* AlBiO$_3$ (space group R3m), holes: r2SCAN with spin–orbit coupling Seebeck coefficient (1e+18 cm⁻³ doping, 300 K) 548 μV K⁻¹, Seebeck coefficient (1e+19 cm⁻³ doping, 300 K) 352 μV K⁻¹, Seebeck coefficient (1e+20 cm⁻³ doping, 300 K) 170 μV K⁻¹, Seebeck coefficient (1e+21 cm⁻³ doping, 300 K) 71 μV K⁻¹
* F$_{10}$SrTe$_2$ (space group C2/c), holes: HSE06 with spin–orbit coupling Seebeck coefficient (1e+18 cm⁻³ doping, 300 K) 704 μV K⁻¹, Seebeck coefficient (1e+19 cm⁻³ doping, 300 K) 506 μV K⁻¹, Seebeck coefficient (1e+20 cm⁻³ doping, 300 K) 311 μV K⁻¹, Seebeck coefficient (1e+21 cm⁻³ doping, 300 K) 142 μV K⁻¹
* Ba$_2$BiO$_4$ (space group P1), electrons as charge carriers: HSE06 with spin–orbit coupling Seebeck coefficient (1e+18 cm⁻³ doping, 300 K) -525 μV K⁻¹, Seebeck coefficient (1e+19 cm⁻³ doping, 300 K) -328 μV K⁻¹, Seebeck coefficient (1e+20 cm⁻³ doping, 300 K) -144 μV K⁻¹, Seebeck coefficient (1e+21 cm⁻³ doping, 300 K) -25 μV K⁻¹
* BaO$_{10}$Sc$_2$Si$_3$ (space group P2$_1$/m), holes: r2SCAN with spin–orbit coupling (remark: The holes are so heavy that they may hop rather than move in bands, which the calculation assumes) Seebeck coefficient (1e+18 cm⁻³ doping, 300 K) 703 μV K⁻¹, Seebeck coefficient (1e+19 cm⁻³ doping, 300 K) 505 μV K⁻¹, Seebeck coefficient (1e+20 cm⁻³ doping, 300 K) 309 μV K⁻¹, Seebeck coefficient (1e+21 cm⁻³ doping, 300 K) 126 μV K⁻¹
* BaOTeZn (space group P6$_3$mc), holes: HSE06 with spin–orbit coupling Seebeck coefficient (1e+18 cm⁻³ doping, 300 K) 434 μV K⁻¹, Seebeck coefficient (1e+19 cm⁻³ doping, 300 K) 243 μV K⁻¹, Seebeck coefficient (1e+20 cm⁻³ doping, 300 K) 89 μV K⁻¹, Seebeck coefficient (1e+21 cm⁻³ doping, 300 K) 19 μV K⁻¹
* TaCoGe (space group Pnma), holes: r2SCAN with spin–orbit coupling (remark: The undoped crystal's own electrons and holes change the coefficient by 10 μV/K or more up to 10²¹ per cm³ at 300 K, up to 10²¹ at 600 K and up to 10²¹ at 900 K, and the second set's often at heavier doping and lower temperature too. Those values, of which some even have their sign reversed, hang on the overlap, and on giving electrons and holes the same relaxation time. HSE06 gives these bands no gap) Seebeck coefficient (1e+18 cm⁻³ doping, 300 K) 5 μV K⁻¹, Seebeck coefficient (1e+19 cm⁻³ doping, 300 K) 5 μV K⁻¹, Seebeck coefficient (1e+20 cm⁻³ doping, 300 K) 9 μV K⁻¹, Seebeck coefficient (1e+21 cm⁻³ doping, 300 K) 22 μV K⁻¹
* BiO$_4$P (space group P2$_1$/m), electrons as charge carriers: r2SCAN with spin–orbit coupling Seebeck coefficient (1e+18 cm⁻³ doping, 300 K) -684 μV K⁻¹, Seebeck coefficient (1e+19 cm⁻³ doping, 300 K) -487 μV K⁻¹, Seebeck coefficient (1e+20 cm⁻³ doping, 300 K) -294 μV K⁻¹, Seebeck coefficient (1e+21 cm⁻³ doping, 300 K) -125 μV K⁻¹
* half-Heusler VCoSn (space group F-43m), electrons: r2SCAN with spin–orbit coupling (remark: The undoped crystal's own electrons and holes change the coefficient by 10 μV/K or more up to 10¹⁸ per cm³ at 600 K and up to 10¹⁹ at 900 K, and the second set's often at heavier doping and lower temperature too. Those values hang on the gap, and on giving electrons and holes the same relaxation time) Seebeck coefficient (1e+18 cm⁻³ doping, 300 K) -537 μV K⁻¹, Seebeck coefficient (1e+19 cm⁻³ doping, 300 K) -340 μV K⁻¹, Seebeck coefficient (1e+20 cm⁻³ doping, 300 K) -161 μV K⁻¹, Seebeck coefficient (1e+21 cm⁻³ doping, 300 K) -57 μV K⁻¹
* stillwellite-type BO$_5$PSr, electrons as charge carriers: HSE06 with spin–orbit coupling Seebeck coefficient (1e+18 cm⁻³ doping, 300 K) -401 μV K⁻¹, Seebeck coefficient (1e+19 cm⁻³ doping, 300 K) -210 μV K⁻¹, Seebeck coefficient (1e+20 cm⁻³ doping, 300 K) -67 μV K⁻¹
* Cu$_2$MgS$_3$SeSi (space group Cm), electrons as charge carriers: HSE06 with spin–orbit coupling Seebeck coefficient (1e+18 cm⁻³ doping, 300 K) -319 μV K⁻¹, Seebeck coefficient (1e+19 cm⁻³ doping, 300 K) -141 μV K⁻¹, Seebeck coefficient (1e+20 cm⁻³ doping, 300 K) -41 μV K⁻¹
* BeSe$_2$Zn (space group Pmn2$_1$), electrons as charge carriers: r2SCAN with spin–orbit coupling Seebeck coefficient (1e+18 cm⁻³ doping, 300 K) -306 μV K⁻¹, Seebeck coefficient (1e+19 cm⁻³ doping, 300 K) -149 μV K⁻¹, Seebeck coefficient (1e+20 cm⁻³ doping, 300 K) -138 μV K⁻¹, Seebeck coefficient (1e+21 cm⁻³ doping, 300 K) -63 μV K⁻¹
* As$_2$Ba (space group Pc), holes: r2SCAN with spin–orbit coupling (remark: The undoped crystal's own electrons and holes change the coefficient by 10 μV/K or more up to 10¹⁹ per cm³ at 600 K and up to 10²⁰ at 900 K, and the second set's often at heavier doping and lower temperature too. Those values, of which some even have their sign reversed, hang on the gap, and on giving electrons and holes the same relaxation time. r2SCAN usually makes a gap too narrow. HSE06 gives these bands a gap of 0.82 eV) Seebeck coefficient (1e+18 cm⁻³ doping, 300 K) 658 μV K⁻¹, Seebeck coefficient (1e+19 cm⁻³ doping, 300 K) 460 μV K⁻¹, Seebeck coefficient (1e+20 cm⁻³ doping, 300 K) 267 μV K⁻¹, Seebeck coefficient (1e+21 cm⁻³ doping, 300 K) 93 μV K⁻¹